Calculated properties

| Compound | System | Theory | Remark | Result |
|---|---|---|---|---|
| amorphous In-Ga oxide (In:Ga = 1:1) | Ga atom (bonded to 4 O; 2.29 Å from the defect) at an O vacancy (charge +2; the missing O was bonded to 1 In and 2 Ga; nearest metals In at 2.1 Å, Ga at 2.2 Å, Ga at 2.3 Å, Ga at 2.7 Å and Ga at 3.2 Å) | r2SCAN | such values missed their lab check; a learned potential made the glass; includes a lasting rearrangement of the glass | ⁷¹Ga quadrupolar coupling constant C_Q 13.8 MHz; quadrupole asymmetry parameter η 0.42 |
| amorphous mixed oxide of indium, gallium and zinc in the atomic proportions 1:1:4 | Ga atom (bonded to 4 O; 3.42 Å from the defect) at an O vacancy (charge +2; the missing O was bonded to 1 In and 3 Zn; nearest metals Zn at 2.4 Å, Zn at 2.4 Å, Zn at 2.4 Å, In at 2.6 Å and Zn at 3.1 Å) | r2SCAN | such values missed their lab check; a learned potential made the glass; includes a lasting rearrangement of the glass | ⁷¹Ga quadrupolar coupling constant C_Q 15.7 MHz; quadrupole asymmetry parameter η 0.15 |
| amorphous In-Ga-Zn oxide (In:Ga:Zn = 3:1:2) | Ga atom (bonded to 4 O at 1.83 to 1.90 Å) (the lower in coupling of 2 such), defect-free, quenched sample 7 | LAK on r2SCAN geometries | such values missed their lab check; a learned potential made the glass | ⁷¹Ga quadrupolar coupling constant C_Q 12.7 MHz |
| InGaZnO$_4$ (amorphous, low density, 5.53 g/cm³) | Ga atom (bonded to 4 O at 1.84 to 1.91 Å), quenched, defect-free, sample ID 8 | LAK on r2SCAN geometries | such values missed their lab check; a learned potential made the glass | ⁷¹Ga quadrupolar coupling constant C_Q 12.4 MHz |
| amorphous mixed oxide of indium, gallium and zinc in the atomic proportions 1:1:2 | Ga atom (bonded to 5 O; 3.73 Å from the defect) at interstitial H (charge +1; as a hydroxyl; nearest metals Zn at 2.2 Å, Zn at 2.5 Å, Zn at 2.5 Å, In at 2.7 Å and Zn at 3.1 Å) | HSE06 on r2SCAN geometries | such values missed their lab check; a learned potential made the glass; the sign means little, as η is near 1 | ⁷¹Ga quadrupolar coupling constant C_Q -19.4 MHz |
| amorphous mixed oxide of indium, gallium and zinc in the atomic proportions 1:3:2 | Ga atom (bonded to 4 O at 1.81 to 1.89 Å), quenched, defect-free, sample ID 5 | r2SCAN with semicore states | such values missed their lab check; a learned potential made the glass | ⁷¹Ga quadrupolar coupling constant C_Q 22.9 MHz |
| amorphous Ga-Zn oxide (Ga:Zn = 1:1) | Ga atom (bonded to 4 O; 2.86 Å from the defect) at an O vacancy holding two H (charge +2; as one H on metal and a hydroxyl; the missing O was bonded to 2 Ga and 2 Zn; nearest metals Ga at 1.8 Å, Zn at 2.6 Å, Zn at 2.9 Å, Ga at 3.0 Å and Zn at 3.1 Å) | LAK on r2SCAN geometries | such values missed their lab check; a learned potential made the glass | ⁷¹Ga quadrupolar coupling constant C_Q -17.0 MHz |
| glassy Ga$_2$O$_3$ | Ga atom (with a share of the trapped electrons; neighbours O at 1.90, 1.93, 2.08 and 2.19 Å; nearest metal Ga at 2.42 Å; 1.79 Å from the defect) at an O vacancy (charge 0; the missing O was bonded to 3 Ga; nearest metals Ga at 1.3 Å, Ga at 1.8 Å, Ga at 1.9 Å, Ga at 3.2 Å and Ga at 3.4 Å) | HSE06 on r2SCAN geometries | such values missed their lab check; a learned potential made the glass; includes a lasting rearrangement of the glass; the sign means little, as η is near 1 | ⁷¹Ga quadrupolar coupling constant C_Q -16.1 MHz; quadrupole asymmetry parameter η 0.93 |
| amorphous In-Ga-Zn oxide (In:Ga:Zn = 2:1:1) | Ga atom (bonded to 4 O; 2.73 Å from the defect) at interstitial H (charge +1; as a hydroxyl; nearest metals Ga at 2.3 Å, Zn at 2.5 Å, In at 2.7 Å, Ga at 2.7 Å and Zn at 2.8 Å) | LAK on r2SCAN geometries | such values missed their lab check; a learned potential made the glass | ⁷¹Ga quadrupolar coupling constant C_Q 16.8 MHz |
| amorphous In-Ga oxide (In:Ga = 3:1) | Ga atom (bonded to 4 O; 2.75 Å from the defect) at an O vacancy holding one H (charge -1; as H on metal; the missing O was bonded to 1 In and 2 Ga; nearest metals Ga at 1.7 Å, Ga at 1.9 Å, In at 2.0 Å, In at 3.2 Å and Ga at 3.2 Å) | r2SCAN | such values missed their lab check; a learned potential made the glass; it may ionize in a larger cell; metals trap two of the electrons, and in HSE06 such forms are almost never as stable as charge +1 | ⁷¹Ga quadrupolar coupling constant C_Q 19.8 MHz; quadrupole asymmetry parameter η 0.59 |
| amorphous mixed oxide of indium, gallium and zinc in the atomic proportions 3:1:1 | Ga atom (bonded to 4 O at 1.79 to 1.90 Å) (the lower in coupling of 2 such), quenched, defect-free, sample ID 4 | r2SCAN with semicore states | such values missed their lab check; a learned potential made the glass | ⁷¹Ga quadrupolar coupling constant C_Q 18.8 MHz |
| amorphous gallium-zinc oxide (5:1 Ga:Zn) | Ga atom (bonded to 5 O; 3.72 Å from the defect) at an O vacancy holding two H (charge 0; as two H on metals; the missing O was bonded to 3 Ga; nearest metals Ga at 1.6 Å, Ga at 2.0 Å, Ga at 2.1 Å, Ga at 3.5 Å and Ga at 3.5 Å) | r2SCAN | such values missed their lab check; a learned potential made the glass | ⁷¹Ga quadrupolar coupling constant C_Q 11.9 MHz; quadrupole asymmetry parameter η 0.76 |
| amorphous Ga-Zn oxide (Ga:Zn = 1:2) | Ga atom (bonded to 4 O; 3.53 Å from the defect) at an O vacancy holding one H (charge +1; as H on metal; the missing O was bonded to 2 Ga and 1 Zn; nearest metals Ga at 1.7 Å, Zn at 2.9 Å, Ga at 3.0 Å, Zn at 3.4 Å and Zn at 3.4 Å) | HSE06 on r2SCAN geometries | such values missed their lab check; a learned potential made the glass | ⁷¹Ga quadrupolar coupling constant C_Q 28.4 MHz |
| amorphous In-Ga-Zn oxide (In:Ga:Zn = 4:2:3) | Ga atom (bonded to 6 O; to 5 O without the defect; 2.50 Å from the defect) at interstitial H (charge +1; as a hydroxyl; nearest metals Ga at 2.5 Å, In at 2.5 Å, In at 2.6 Å, Ga at 2.7 Å and In at 2.8 Å) | r2SCAN | such values missed their lab check; a learned potential made the glass | ⁷¹Ga quadrupolar coupling constant C_Q 12.8 MHz; quadrupole asymmetry parameter η 0.68 |
| amorphous gallium-zinc oxide (1:5 Ga:Zn) | Ga atom (bonded to 5 O; 3.84 Å from the defect) at interstitial H (charge -1; as a hydroxyl; nearest metals Zn at 2.2 Å, Ga at 2.3 Å, Zn at 2.5 Å, Zn at 2.6 Å and Zn at 2.7 Å) | r2SCAN | such values missed their lab check; a learned potential made the glass; metals trap two of the electrons, and in HSE06 such forms are almost never as stable as charge +1; includes a lasting rearrangement of the glass | ⁷¹Ga quadrupolar coupling constant C_Q 5.5 MHz; quadrupole asymmetry parameter η 0.85 |
| amorphous In-Ga-Zn oxide (In:Ga:Zn = 1:4:1) | Ga atom (bonded to 4 O; 2.54 Å from the defect) at interstitial H (charge +1; as a hydroxyl; nearest metals Ga at 2.3 Å, Zn at 2.5 Å, Ga at 2.5 Å, Ga at 2.5 Å and Zn at 2.8 Å) | LAK on r2SCAN geometries | such values missed their lab check; a learned potential made the glass | ⁷¹Ga quadrupolar coupling constant C_Q 16.2 MHz |
| amorphous mixed oxide of indium, gallium and zinc in the atomic proportions 4:1:1 | Ga atom (with a share of the trapped electrons; neighbours O at 1.90, 1.92 and 1.97 Å; nearest metal Ga at 2.80 Å; 1.55 Å from the defect) at an O vacancy (charge 0; the missing O was bonded to 2 In and 2 Ga; nearest metals Ga at 1.5 Å, Ga at 1.7 Å, In at 2.3 Å, In at 2.4 Å and Ga at 3.4 Å) | r2SCAN | such values missed their lab check; a learned potential made the glass; the structure isn't a minimum in HSE06 | ⁷¹Ga quadrupolar coupling constant C_Q 15.6 MHz; quadrupole asymmetry parameter η 0.44 |
| amorphous mixed oxide of indium, gallium and zinc in the atomic proportions 1:3:6 | Ga atom (bonded to 4 O; 3.61 Å from the defect) at an O vacancy holding one H (charge -1; as H on metal; the missing O was bonded to 2 Ga and 2 Zn; nearest metals Ga at 1.8 Å, Ga at 2.2 Å, Zn at 2.4 Å, Zn at 2.6 Å and Zn at 2.9 Å) | LAK on r2SCAN geometries | such values missed their lab check; a learned potential made the glass; metals trap two of the electrons, and in HSE06 such forms are almost never as stable as charge +1; the sign means little, as η is near 1 | ⁷¹Ga quadrupolar coupling constant C_Q 9.3 MHz |
| amorphous mixed oxide of indium, gallium and zinc in the atomic proportions 5:1:6 | Ga atom (bonded to 4 O at 1.85 to 1.89 Å), quenched, defect-free, sample ID 3 | r2SCAN | such values missed their lab check; a learned potential made the glass | ⁷¹Ga quadrupolar coupling constant C_Q 22.5 MHz; quadrupole asymmetry parameter η 0.85 |
| amorphous indium-gallium oxide (1:5 In:Ga) | Ga atom (bonded to 4 O; to 5 O without the defect; 3.42 Å from the defect) at an O vacancy holding one H (charge +1; as H on metal; the missing O was bonded to 1 In and 3 Ga; nearest metals Ga at 2.0 Å, In at 2.3 Å, Ga at 2.4 Å, Ga at 2.9 Å and In at 3.6 Å) | HSE06 on r2SCAN geometries | such values missed their lab check; a learned potential made the glass | ⁷¹Ga quadrupolar coupling constant C_Q -28.0 MHz |